DFT results

* indium gallium zinc oxide (InGaZnO4) (P2/m, monoclinic), N_O–Sn_In pair, In and O sites in an ordered cation arrangement, the In site with 6 O neighbours (mean distance 2.19 Å), the O site with 3 In + 1 Zn (mean distance 2.12 Å), net moment of 2 μB in charge state +2 and 1 μB in charge state +1, taking the metastable configuration of charge state +1: HSE06 (remark: one charge is never the lowest (negative U); the pair isn't bound at some charges) ΔQ (+2/+1) 2.93 amu^½ Å, maximum displacement of any atom between the q = +2 and q = +1 geometries 0.15 Å